Relaxed structures from a DFT study of these cases:
- an O vacancy with added 2 H near the interface of HfO2/SiO2 on Si0.75Ge0.25(001) strained to Si
- an O vacancy near the interface of HfO2/SiO2 on Si0.75Ge0.25(001) strained to Si

They can include metastable forms and reference structures, such as a clean host or a free molecule. Learned potentials proposed many of the starting structures, and made any amorphous part.

A periodic cell (Ge22H6Hf33O129Si100, charge +2), relaxed in r2SCAN:
290
Lattice="10.8885 0 0 0 10.8885 0 1.0626 -0.3853 38.1647" pbc="T T T"
O 2.85 2.779 0.077
O 8.321 8.148 0.136
Si 4.056 3.876 0.222
Si 9.484 9.285 0.212
Si 1.601 1.764 0.325
Si 2.009 7.074 0.301
Si 4.08 9.404 0.288
Si 7.215 6.993 0.408
Si 7.513 1.819 0.491
Si 9.153 3.589 0.49
Ge 2.836 0.074 1.547
Si 0.255 8.154 1.51
Si 8.524 0.068 1.644
Si 5.686 2.791 1.613
Si 3.082 5.52 1.645
Ge 5.599 8.195 1.639
Ge 8.315 5.405 1.744
Ge 0.078 2.769 1.768
Si 4.305 1.391 2.945
Ge 1.569 4.225 3.003
Si 9.821 6.806 2.973
Si 1.532 9.539 2.98
Ge 7.031 9.629 2.979
Si 6.926 4.106 3.143
Si 4.347 6.821 3.119
Si 9.779 1.311 3.183
Si 5.626 0.058 4.383
Si 8.359 2.732 4.437
Ge 2.945 2.753 4.367
Si 0.216 5.523 4.445
Si 2.926 8.217 4.379
Ge 8.416 8.178 4.361
Si 0.272 -0.026 4.48
Si 5.665 5.49 4.526
Si 1.602 1.385 5.817
Si 6.991 1.385 5.764
Si 4.272 4.122 5.797
Si 9.747 4.115 5.793
Si 7.056 6.848 5.839
Si 1.582 6.87 5.766
Si 9.757 9.54 5.789
Si 4.3 9.565 5.781
Ge 8.371 0.025 7.152
Si 2.982 0.06 7.182
Ge 5.626 2.734 7.157
Si 0.224 2.752 7.173
Ge 2.923 5.501 7.176
Si 8.427 5.493 7.191
Si 5.672 8.213 7.181
Ge 11.086 8.165 7.183
Si 9.753 1.393 8.544
Si 4.311 1.389 8.604
Si 1.56 4.124 8.562
Ge 7.011 4.136 8.558
Si 4.335 6.836 8.565
Si 9.742 6.824 8.619
Ge 1.589 9.579 8.561
Si 7.025 9.557 8.577
Si 11.055 0.02 9.924
Si 2.966 2.815 9.916
Si 5.71 0.046 9.955
Ge 8.369 2.719 9.973
Si 5.647 5.483 9.969
Si 11.119 5.472 9.966
Ge 2.984 8.188 9.984
Si 8.378 8.212 9.964
Si 1.577 1.409 11.143
Si 9.719 4.144 11.298
Si 7.003 6.853 11.308
Si 4.394 9.584 11.317
Si 7.011 1.361 11.429
Si 4.32 4.13 11.386
Si 1.586 6.816 11.361
Si 9.71 9.576 11.378
Ge 2.979 0.129 12.534
Ge 11.069 2.676 12.539
Ge 8.344 5.499 12.719
Si 11.121 8.215 12.692
Si 8.362 0.012 12.845
Si 5.666 2.745 12.794
Si 2.999 5.545 12.756
Ge 5.696 8.191 12.784
Ge 1.592 4.033 13.907
Si 1.665 9.616 13.895
Si 4.311 1.329 14.118
Si 9.793 1.38 14.097
Si 9.792 6.867 14.097
Si 6.989 4.132 14.182
Si 4.27 6.921 14.251
Ge 7.044 9.545 14.395
Si 10.962 5.212 15.219
Si 0.539 0.183 15.308
Si 2.648 2.466 15.274
Si 8.702 3.018 15.354
Si 3.256 8.772 15.387
Si 5.878 5.764 15.519
Si 5.058 10.417 15.465
Si 8.287 7.825 15.678
O 1.582 1.342 15.817
O 9.746 4.234 15.922
O 7.137 6.712 16.056
H 0.787 5.815 16.375
O 3.043 3.299 16.616
O 8.166 2.208 16.675
O 11.109 10.212 16.694
O 2.428 8.633 16.846
H 5.297 -0.033 16.871
O 5.133 5.338 16.908
H 9.442 5.372 17.213
Si 1.2 9.325 17.655
Si 9.593 7.561 18.004
O 9.782 5.779 18.065
Si 7.815 2.607 18.197
Si 2.596 3.304 18.16
O 6.462 3.483 18.155
O 11.075 8.138 18.225
O 1.046 3.903 18.295
Si 5.3 4.601 18.326
O 2.66 1.804 18.73
O 9.212 3.334 18.729
O 3.817 4.147 18.845
Si 10.491 4.321 18.899
O 1.799 10.182 18.884
O 7.396 1.327 19.064
O 5.937 5.564 19.46
H 8.044 8.563 19.523
Si 2.017 0.689 19.7
O 8.786 7.906 19.658
O 11.441 1.293 20.076
O 6.793 9.826 20.095
Si 7.534 0.397 20.375
O 10.657 4.857 20.369
O 9.143 0.204 20.52
O 2.89 0.493 21.035
Si 6.384 5.176 20.975
Si 10.351 1.011 21.212
O 7.816 4.486 21.219
Si 9.173 8.026 21.428
O 5.274 4.159 21.602
O 6.433 6.669 21.645
Hf 5.927 8.752 21.582
O 10.433 8.903 21.579
O 7.043 1.029 21.759
O 3.189 5.702 21.812
O 4.073 8.148 21.803
O 9.995 2.412 22.01
Hf 9.682 4.434 22.03
O 9.268 6.571 22.134
O 2.866 3.084 22.314
Si 3.868 4.336 22.347
O 1.504 7.643 22.321
O 7.881 8.614 22.259
O 10.922 0.225 22.505
Si 2.985 7.157 22.478
O 5.259 10.276 22.749
Hf 3.155 0.995 22.941
O 11.28 4.789 23.284
Hf 0.673 9.198 23.269
O 2.546 9.904 23.444
Hf 7.586 6.648 23.508
Hf 6.562 0.814 23.699
O 4.902 1.937 23.738
O 1.557 1.763 23.844
O 6.463 5.025 23.946
O 3.818 4.586 23.997
O 8.382 1.966 24.11
O 8.856 4.868 24.06
O 3.367 7.232 24.15
O 5.858 7.664 24.078
Hf 10.413 1.493 24.151
Hf 1.828 3.785 24.321
Hf 4.385 9.225 24.369
O 11.455 7.804 24.813
Hf 10.435 6.005 24.912
O 8.751 7.45 24.928
O 10.633 10.561 24.9
O 6.211 10.14 25.044
Hf 7.472 3.59 25.148
Hf 5.019 5.927 25.105
O 3.698 0.3 25.203
O 10.99 3.055 25.4
O 1.388 5.455 25.607
O 6.579 1.662 25.689
Hf 4.535 2.186 25.884
O 2.703 2.974 26.03
O 5.569 4.004 26.034
Hf 2.143 7.294 26.183
O 3.709 8.75 26.234
O 6.688 6.278 26.418
O 3.757 6.013 26.635
O 8.585 9.763 26.669
O 9.79 5.981 26.764
Hf 6.8 -0.258 26.936
Hf 8.293 7.586 26.943
O 1.44 0.759 27
O 7.987 3.754 27.021
O 1.272 9.103 27.03
Hf 10.503 10.398 26.968
Hf 2.991 10.46 27.106
O 9.906 1.44 27.165
Hf 0.927 2.699 27.331
O 4.687 0.865 27.49
O 6.496 8.791 27.705
Hf 6.503 4.915 28.017
O 1.941 6.885 28.219
O 9.961 7.942 28.167
O 7.259 1.129 28.337
O 10.377 3.907 28.343
Hf 8.867 2.487 28.53
O 2.246 3.767 28.459
O 4.909 3.648 28.552
Hf 3.376 5.45 28.646
O 8.005 6.181 28.668
Hf 9.938 5.841 28.923
O 5.223 6.368 28.975
O 2.745 9.723 29.043
O 10.606 10.324 29.031
Hf 0.82 8.499 29.15
Hf 5.595 1.885 29.359
O 0.91 1.859 29.48
O 7.297 3.481 29.532
Hf 5.767 8.307 29.55
O 5.415 10.47 29.787
O 3.727 1.502 30.029
O 11.061 6.919 30.259
O 9.268 1.879 30.412
Hf 2.343 2.954 30.359
O 2.908 5.089 30.521
O 7.38 8.182 30.526
Hf 3.627 10.359 30.685
Hf 10.891 0.481 30.751
O 9.53 4.671 30.873
O 4.402 8.461 31.032
O 0.879 9.351 31.047
O 5.838 2.518 31.372
Hf 7.918 3.247 31.551
O 1.938 0.856 31.739
O 1.04 3.684 31.793
Si 10.564 4.502 32.102
Si 7.702 8.394 32.099
O 3.486 3.367 32.222
O 7.063 4.929 32.221
Hf 11.153 7.863 32.324
O 9.866 0.102 32.428
O 2.388 7.203 32.406
O 9.163 7.83 32.362
O 7.455 9.945 32.453
Hf 2.507 5.177 32.622
Si 4.824 2.595 32.661
O 7.782 1.7 32.762
O 11.226 5.806 32.773
O 3.196 9.83 32.835
O 6.485 7.586 32.91
O 4.259 1.098 32.994
Si 8.389 0.244 33.074
Si 2.739 0.471 33.134
O 4.711 5.934 33.09
Hf 4.044 7.942 33.126
O 9.732 3.584 33.19
Si 6.363 5.931 33.247
O 5.434 3.307 33.992
O 11.188 8.723 34.098
O 1.921 0.78 34.451
O 2.426 5.188 34.575
O 8.243 0.063 34.693
O 7.174 5.833 34.657
Si 9.964 3.43 34.861
O 3.401 7.597 34.969
O 11.493 2.88 35.189
O 8.771 2.503 35.394
O 9.629 4.912 35.397
O 9.248 7.468 35.396
O 3.478 2.542 35.463
Si 5.105 2.794 35.528
Si 10.745 8.136 35.532
Si 1.945 1.963 35.576
Si 8.481 6.056 35.614
Si 2.425 6.436 35.606
Si 7.793 1.236 35.712
O 6.18 1.559 35.661
O 11.807 6.966 35.878
O 5.442 3.792 36.776
O 10.815 9.21 36.777
O 1.854 1.279 37.041
O 2.842 5.869 37.072
O 7.878 5.977 37.12
O 8.126 0.779 37.214
H 5.799 9.593 37.249
H 10.712 3.642 37.336
O 4.029 7.92 37.975

A periodic cell (Ge22H6Hf33O129Si100, charge +2), relaxed in r2SCAN:
290
Lattice="10.8885 0 0 0 10.8885 0 1.0626 -0.3853 38.1647" pbc="T T T"
O 2.852 2.774 0.091
O 8.322 8.144 0.145
Si 4.059 3.871 0.219
Si 9.487 9.279 0.203
Si 1.601 1.759 0.323
Si 2.011 7.068 0.292
Si 4.083 9.401 0.287
Si 7.216 6.987 0.404
Si 7.514 1.813 0.485
Si 9.155 3.585 0.489
Ge 2.836 0.069 1.547
Si 0.257 8.148 1.505
Si 8.528 0.063 1.638
Si 5.69 2.785 1.611
Si 3.084 5.516 1.64
Ge 5.601 8.19 1.637
Ge 8.315 5.4 1.742
Ge 0.078 2.764 1.767
Si 4.308 1.386 2.943
Ge 1.571 4.22 2.999
Si 9.823 6.8 2.969
Si 1.533 9.532 2.977
Ge 7.034 9.624 2.975
Si 6.928 4.1 3.142
Si 4.349 6.815 3.116
Si 9.779 1.305 3.179
Si 5.628 0.052 4.381
Ge 2.947 2.748 4.364
Si 8.362 2.725 4.435
Si 0.219 5.517 4.441
Si 2.927 8.211 4.376
Ge 8.418 8.172 4.358
Si 0.272 -0.032 4.477
Si 5.666 5.485 4.523
Si 1.605 1.379 5.813
Si 6.994 1.378 5.763
Si 4.274 4.117 5.795
Si 9.751 4.108 5.79
Si 7.058 6.841 5.837
Si 1.585 6.862 5.763
Si 9.757 9.535 5.787
Si 4.302 9.558 5.778
Ge 8.371 0.017 7.154
Si 2.985 0.054 7.177
Si 0.227 2.744 7.171
Ge 5.632 2.73 7.154
Ge 2.926 5.496 7.176
Si 8.43 5.484 7.187
Ge 0.201 8.159 7.178
Si 5.673 8.206 7.181
Si 9.756 1.385 8.544
Si 4.315 1.383 8.596
Si 1.562 4.118 8.561
Ge 7.018 4.128 8.558
Si 4.339 6.828 8.568
Si 9.744 6.818 8.613
Si 7.024 9.547 8.582
Ge 1.595 9.571 8.557
Si 11.055 0.005 9.92
Si 2.977 2.81 9.909
Si 5.707 0.042 9.956
Ge 8.375 2.71 9.977
Si 5.658 5.478 9.971
Si 11.118 5.468 9.962
Ge 2.987 8.183 9.987
Si 8.377 8.196 9.966
Si 1.582 1.4 11.124
Si 9.708 4.157 11.3
Si 7.009 6.842 11.324
Si 4.4 9.575 11.325
Si 7.014 1.349 11.429
Si 4.334 4.123 11.381
Si 1.583 6.809 11.359
Si 9.709 9.56 11.375
Ge 2.98 0.133 12.53
Ge 11.093 2.694 12.505
Si 3.014 5.545 12.739
Si 11.091 8.179 12.699
Si 8.345 -0.028 12.842
Si 5.682 2.742 12.797
Ge 8.346 5.496 12.756
Ge 5.72 8.201 12.8
Ge 1.617 4.032 13.888
Si 1.678 9.563 13.872
Si 9.77 1.399 14.024
Si 4.333 1.317 14.111
Si 6.989 4.117 14.219
Si 4.287 6.911 14.236
Si 9.775 6.865 14.156
Ge 7.084 9.503 14.454
Si 0.575 0.245 15.14
Si 10.994 5.2 15.208
Si 2.685 2.477 15.255
Si 8.725 2.999 15.366
Si 3.289 8.774 15.36
Si 5.869 5.763 15.542
Si 5.083 10.415 15.47
O 1.595 1.341 15.769
Si 8.322 7.789 15.841
O 9.794 4.197 15.895
O 7.127 6.685 16.097
H 0.842 5.776 16.362
O 3.052 3.272 16.617
O 8.271 2.146 16.697
O 2.393 8.669 16.799
O 11.094 10.319 16.752
H 5.267 -0.031 16.883
O 5.056 5.381 16.906
H 9.533 5.352 17.188
H 10.499 -0.037 17.308
Si 1.244 9.257 17.735
O 6.549 3.588 17.974
O 9.859 5.741 18.044
Si 7.847 2.655 18.185
Si 2.619 3.272 18.169
Si 9.539 7.506 18.184
O 11.045 8.152 18.172
O 1.084 3.891 18.31
Si 5.32 4.606 18.297
O 2.639 1.761 18.714
O 9.259 3.33 18.724
O 3.871 4.07 18.839
Si 10.528 4.327 18.917
O 1.798 10.163 18.915
O 7.324 1.463 19.101
O 5.935 5.541 19.453
Si 2.009 0.69 19.743
O 8.921 7.671 19.684
O 11.402 1.248 20.049
O 6.598 10.028 20.114
Si 7.459 0.499 20.399
O 10.688 4.861 20.381
O 9.076 0.258 20.474
Si 6.372 5.175 20.98
O 2.877 0.5 21.061
Si 10.298 1.018 21.203
O 7.814 4.499 21.2
Si 9.169 7.975 21.309
Hf 5.946 8.792 21.507
O 5.272 4.143 21.6
O 6.38 6.661 21.645
O 10.394 8.904 21.565
O 7.059 1.154 21.8
O 3.222 5.721 21.8
O 4.089 8.199 21.923
O 9.982 2.43 21.989
Hf 9.672 4.458 22.034
O 9.277 6.577 22.171
O 7.864 8.591 22.154
O 2.854 3.099 22.317
O 1.511 7.652 22.284
Si 3.87 4.342 22.352
O 10.871 0.232 22.492
Si 2.985 7.161 22.492
O 5.31 10.288 22.738
Hf 3.139 1.004 22.989
Hf 11.528 9.19 23.232
O 11.277 4.799 23.283
O 2.514 9.917 23.431
Hf 7.573 6.667 23.483
Hf 6.551 0.834 23.712
O 1.531 1.778 23.837
O 4.891 1.96 23.752
O 6.463 5.034 23.947
O 3.811 4.596 23.999
Hf 10.394 1.5 24.149
O 8.379 1.981 24.131
O 8.848 4.863 24.058
O 5.856 7.649 24.128
O 3.338 7.213 24.163
Hf 1.817 3.8 24.324
Hf 4.386 9.199 24.302
O 11.439 7.805 24.784
Hf 10.415 6.014 24.9
O 8.725 7.45 24.93
O 10.613 10.566 24.891
Hf 5.021 5.929 25.115
O 6.183 10.144 25.05
O 3.674 0.324 25.169
Hf 7.469 3.603 25.153
O 10.98 3.061 25.402
O 1.369 5.463 25.606
O 6.571 1.667 25.698
Hf 4.53 2.195 25.893
O 2.692 2.977 26.029
O 5.562 4.009 26.038
Hf 2.133 7.301 26.159
O 3.694 8.76 26.185
O 6.68 6.266 26.444
O 3.744 6.019 26.638
O 8.568 9.758 26.67
O 9.773 5.981 26.758
Hf 6.778 -0.267 26.932
Hf 8.277 7.582 26.942
O 1.426 0.758 26.988
O 7.977 3.751 27.032
O 1.255 9.098 27.011
Hf 10.488 10.396 26.954
Hf 2.981 10.457 27.065
O 9.895 1.438 27.163
Hf 0.916 2.697 27.322
O 4.674 0.846 27.48
O 6.479 8.783 27.706
Hf 6.492 4.907 28.03
O 1.926 6.886 28.209
O 9.951 7.938 28.164
O 7.247 1.12 28.338
O 10.367 3.901 28.344
Hf 8.854 2.481 28.524
O 4.899 3.626 28.548
O 2.234 3.768 28.456
Hf 3.356 5.456 28.635
O 7.999 6.171 28.682
Hf 9.932 5.839 28.913
O 5.208 6.359 28.984
O 2.742 9.714 29.011
O 10.6 10.321 29.024
Hf 0.813 8.498 29.132
Hf 5.587 1.869 29.361
O 0.908 1.856 29.481
O 7.286 3.47 29.54
Hf 5.753 8.301 29.548
O 5.395 10.461 29.79
O 3.716 1.493 30.032
O 11.052 6.923 30.257
O 9.262 1.872 30.411
Hf 2.34 2.954 30.352
O 2.896 5.091 30.517
O 7.369 8.185 30.523
Hf 10.885 0.479 30.739
Hf 3.596 10.346 30.666
O 9.526 4.662 30.878
O 4.383 8.452 31.028
O 0.9 9.35 31.035
O 5.837 2.502 31.378
Hf 7.916 3.239 31.546
O 1.934 0.852 31.742
O 1.04 3.68 31.794
Si 10.563 4.497 32.101
Si 7.698 8.394 32.094
O 3.489 3.369 32.216
O 7.061 4.921 32.224
Hf 11.151 7.861 32.304
O 9.866 0.089 32.423
O 2.383 7.201 32.407
O 9.16 7.834 32.358
O 7.449 9.944 32.457
Hf 2.504 5.175 32.612
Si 4.821 2.592 32.661
O 7.79 1.699 32.771
O 11.223 5.805 32.768
O 3.196 9.829 32.835
O 6.483 7.582 32.907
O 4.253 1.104 33.019
Si 8.392 0.239 33.07
Si 2.737 0.468 33.133
O 4.709 5.933 33.089
Hf 4.041 7.941 33.116
O 9.739 3.579 33.197
Si 6.36 5.929 33.242
O 5.431 3.308 33.993
O 11.19 8.712 34.09
O 1.918 0.776 34.454
O 2.424 5.182 34.572
O 8.25 0.057 34.694
O 7.173 5.831 34.656
Si 9.967 3.427 34.862
O 3.401 7.595 34.968
O 11.495 2.877 35.202
O 8.776 2.499 35.405
O 9.629 4.906 35.405
O 9.249 7.463 35.4
O 3.479 2.538 35.477
Si 5.106 2.79 35.524
Si 10.748 8.128 35.522
Si 1.946 1.958 35.575
Si 8.48 6.051 35.609
Si 2.426 6.432 35.596
Si 7.796 1.232 35.706
O 6.184 1.557 35.663
O 11.809 6.963 35.885
O 5.443 3.785 36.778
O 10.814 9.204 36.772
O 1.855 1.272 37.044
O 2.846 5.865 37.067
O 7.877 5.974 37.118
O 8.123 0.772 37.214
H 10.72 3.645 37.34
H 5.803 9.593 37.251
O 4.032 7.918 37.978

A periodic cell (Ge22H6Hf33O129Si100, charge +2), relaxed in r2SCAN:
290
Lattice="10.8885 0 0 0 10.8885 0 1.0626 -0.3853 38.1647" pbc="T T T"
O 2.817 2.806 0.121
Si 4.031 3.895 0.191
O 8.287 8.173 0.157
Si 9.461 9.297 0.157
Si 4.042 9.422 0.214
Si 1.574 1.777 0.303
Si 1.98 7.073 0.251
Si 7.492 1.828 0.437
Si 9.131 3.606 0.429
Si 7.195 6.998 0.363
Ge 2.812 0.082 1.519
Si 0.23 8.168 1.47
Si 8.502 0.089 1.608
Si 5.668 2.807 1.577
Si 3.054 5.541 1.624
Ge 5.561 8.215 1.585
Ge 10.923 2.793 1.746
Ge 8.295 5.407 1.714
Si 4.273 1.414 2.884
Ge 1.526 4.255 2.947
Si 9.786 6.828 2.908
Si 1.49 9.56 2.932
Ge 6.984 9.657 2.903
Si 9.734 1.337 3.148
Si 6.89 4.128 3.102
Si 4.309 6.856 3.073
Si 5.583 0.081 4.339
Ge 2.903 2.775 4.321
Si 2.879 8.245 4.342
Ge 8.365 8.202 4.3
Si 0.23 -0.003 4.438
Si 8.313 2.757 4.407
Si 0.163 5.544 4.407
Si 5.623 5.52 4.479
Si 6.935 1.409 5.71
Si 9.695 4.146 5.744
Si 4.222 4.153 5.729
Si 1.525 6.897 5.708
Si 4.247 9.601 5.724
Si 9.691 9.565 5.713
Si 1.551 1.42 5.758
Si 7.007 6.887 5.774
Ge 8.311 0.044 7.105
Si 2.926 0.097 7.128
Ge 5.567 2.763 7.109
Si 11.064 2.788 7.126
Ge 2.86 5.517 7.126
Si 8.369 5.533 7.133
Ge 11.007 8.193 7.124
Si 5.619 8.251 7.125
Si 4.238 1.433 8.547
Si 9.685 1.431 8.463
Si 1.5 4.155 8.52
Ge 6.946 4.186 8.472
Si 4.268 6.872 8.476
Ge 1.493 9.633 8.459
Si 6.955 9.592 8.526
Si 9.678 6.85 8.565
Si 5.635 0.098 9.903
Si 10.987 0.072 9.867
Si 2.899 2.848 9.892
Ge 8.312 2.776 9.891
Si 5.569 5.512 9.897
Si 11.056 5.502 9.93
Ge 2.87 8.222 9.861
Si 8.308 8.238 9.908
Si 1.486 1.459 11.108
Si 9.659 4.157 11.243
Si 6.922 6.864 11.216
Si 4.241 9.618 11.162
Si 6.942 1.461 11.33
Si 4.253 4.183 11.34
Si 1.528 6.868 11.29
Si 9.648 9.616 11.285
Ge 2.877 0.146 12.492
Ge 11.005 2.715 12.573
Ge 5.5 8.204 12.584
Si 11.053 8.254 12.622
Si 8.291 0.096 12.686
Ge 8.274 5.51 12.653
Si 2.921 5.593 12.712
Si 5.616 2.827 12.761
Ge 1.483 4.17 13.912
Si 1.577 9.64 13.872
Si 4.206 1.409 14.015
Si 9.669 6.933 13.969
Ge 6.806 9.647 13.98
Si 9.707 1.354 14.066
Si 6.955 4.186 14.179
Si 4.197 6.971 14.186
Si 2.584 2.568 15.238
Si 10.818 5.334 15.247
Si 8.098 8.141 15.219
Si 0.492 0.211 15.347
Si 5 10.5 15.314
Si 8.673 3.013 15.357
Si 3.205 8.836 15.355
Si 5.894 5.915 15.483
O 1.498 1.444 15.712
O 9.746 4.191 15.777
O 7.062 7.013 15.829
H 8.718 8.997 16.247
H 0.691 5.964 16.34
O 3.145 3.272 16.573
H 5.415 0 16.69
O 8.229 2.193 16.687
O 2.457 8.712 16.825
O 11.186 10.286 16.752
O 5.248 5.504 16.907
H 8.889 7.701 17.609
Si 1.27 9.396 17.745
O 6.637 3.63 18.039
Si 7.961 2.708 18.218
Si 2.741 3.321 18.153
O 1.214 3.885 18.272
Si 5.452 4.697 18.302
O 10.274 5.808 18.314
O 11.232 8.258 18.41
Si 9.894 7.351 18.592
O 9.377 3.376 18.678
O 2.853 1.842 18.762
O 3.975 4.192 18.763
Si 10.672 4.36 18.923
O 1.97 10.283 18.89
O 7.482 1.517 19.171
O 6.046 5.616 19.483
Si 2.176 0.764 19.76
O 9.152 7.572 20.022
O 0.698 1.363 20.112
O 6.812 10.045 20.182
Si 7.64 0.545 20.46
O 10.881 4.574 20.49
O 9.255 0.309 20.566
Si 6.474 5.211 21.005
O 3.036 0.553 21.096
O 7.929 4.562 21.249
Si 10.497 1.062 21.252
Hf 6.097 8.808 21.532
O 5.353 4.18 21.597
Si 9.295 7.965 21.578
O 6.479 6.677 21.71
O 3.302 5.76 21.811
O 10.412 9.005 21.846
O 7.192 1.174 21.864
O 10.076 2.405 22.133
Hf 9.789 4.444 22.072
O 4.24 8.221 22.057
O 2.933 3.131 22.339
O 1.634 7.748 22.287
O 7.932 8.551 22.34
Si 3.949 4.373 22.354
O 9.46 6.571 22.44
O 11.158 0.301 22.52
Si 3.08 7.191 22.524
O 5.451 10.283 22.769
Hf 3.263 1.064 23.025
Hf 0.796 9.258 23.329
O 11.363 4.789 23.36
O 2.687 9.971 23.519
Hf 7.627 6.628 23.571
Hf 6.62 0.842 23.757
O 4.996 1.977 23.796
O 1.668 1.813 23.94
O 3.883 4.628 24.003
O 6.518 5.002 23.967
Hf 10.501 1.535 24.154
O 8.455 1.949 24.224
O 8.913 4.808 24.17
O 3.387 7.204 24.207
O 5.926 7.601 24.242
Hf 4.505 9.185 24.316
Hf 1.936 3.81 24.378
O 11.521 7.803 24.812
Hf 10.473 6.009 24.92
O 10.699 10.586 24.912
O 8.781 7.418 25.02
Hf 5.074 5.908 25.148
O 6.282 10.105 25.075
Hf 7.54 3.575 25.167
O 3.795 0.382 25.317
O 11.063 3.056 25.453
O 1.425 5.462 25.669
O 6.619 1.624 25.801
O 5.647 4.025 26.037
O 2.785 3.001 26.102
Hf 4.64 2.204 26.185
Hf 2.186 7.303 26.152
O 3.751 8.734 26.2
O 6.738 6.216 26.498
O 3.794 5.997 26.689
O 8.649 9.696 26.725
O 9.849 5.959 26.809
Hf 8.326 7.527 26.996
O 1.284 9.073 27.044
Hf 10.545 10.399 26.956
Hf 6.841 10.563 26.952
O 1.506 0.746 27.053
O 8.039 3.691 27.072
Hf 3.056 10.419 27.077
O 9.974 1.431 27.194
Hf 0.987 2.68 27.327
O 4.815 0.623 27.612
O 6.521 8.722 27.761
Hf 6.516 4.793 28.005
O 1.938 6.881 28.243
O 5.046 3.207 28.264
O 9.961 7.878 28.273
O 7.385 0.991 28.412
O 10.44 3.862 28.395
Hf 8.914 2.444 28.545
O 2.329 3.73 28.509
Hf 3.305 5.49 28.648
O 8.023 6.061 28.714
Hf 9.961 5.794 28.94
O 5.222 6.207 29.024
O 2.788 9.639 29.041
O 10.635 10.301 29.048
Hf 0.826 8.477 29.155
Hf 5.695 1.661 29.414
O 0.959 1.818 29.535
O 7.294 3.377 29.573
Hf 5.78 8.181 29.561
O 5.464 10.358 29.92
O 3.772 1.408 30.079
O 11.113 6.87 30.308
Hf 2.406 2.882 30.379
O 9.31 1.851 30.46
O 2.989 5.029 30.561
O 7.388 8.081 30.551
Hf 3.622 10.267 30.686
Hf 10.915 0.45 30.758
O 9.533 4.625 30.904
O 4.388 8.338 31.038
O 0.923 9.314 31.065
O 5.85 2.462 31.411
Hf 7.933 3.194 31.546
O 1.977 0.799 31.781
O 1.066 3.648 31.791
Si 10.584 4.45 32.106
Si 7.718 8.336 32.109
O 7.086 4.883 32.231
O 3.485 3.293 32.28
Hf 11.169 7.8 32.286
O 2.39 7.148 32.436
O 9.176 7.779 32.397
O 9.893 0.052 32.456
O 7.476 9.892 32.454
Hf 2.511 5.121 32.606
Si 4.841 2.541 32.685
O 7.8 1.654 32.795
O 11.233 5.747 32.805
O 6.496 7.54 32.938
O 3.252 9.777 32.864
Si 8.409 0.193 33.067
O 4.296 1.063 33.108
O 4.726 5.875 33.109
Hf 4.067 7.881 33.105
Si 2.784 0.415 33.158
O 9.763 3.523 33.204
Si 6.373 5.881 33.241
O 5.453 3.29 34.007
O 11.223 8.676 34.083
O 1.949 0.719 34.478
O 2.428 5.13 34.586
O 8.24 0.01 34.699
O 7.186 5.78 34.661
Si 9.975 3.384 34.85
O 3.423 7.552 34.983
O 11.5 2.836 35.209
O 8.789 2.462 35.423
O 9.642 4.862 35.415
O 9.269 7.426 35.407
O 3.484 2.512 35.509
Si 5.107 2.772 35.515
Si 10.769 8.097 35.496
Si 1.953 1.926 35.558
Si 8.499 6.013 35.584
Si 2.435 6.396 35.575
Si 7.791 1.2 35.683
O 6.182 1.543 35.693
O 11.828 6.947 35.916
O 10.802 9.197 36.742
O 5.43 3.786 36.768
O 1.837 1.259 37.045
O 2.845 5.826 37.064
O 7.883 5.954 37.101
O 8.108 0.735 37.203
H 5.745 9.614 37.172
H 10.734 3.689 37.308
O 3.985 7.935 37.95
